SiO2(101) (α-cristobalite, 4.9 single silanols/nm²), band of the torsion of NH2 bonded to Mo (mixed with the skeletal bend at Mo bonded to two Cl, N and two O; wag of NH2 bonded to Mo; one mode per cell) at the reacting site after the step O-MoOCl3* + NH3 → O-MoOCl2(NH2)* + HCl (earlier: MoOCl4 binds at O-H and loses Cl as HCl), lateral cell size 1.6 nm²; rev-vdW-DF2 (remark: not checked against measurements; the product may have lower forms; less sure, as it couples to atoms that were held); infrared intensity (per cell, field normal to the surface): 18 km/mol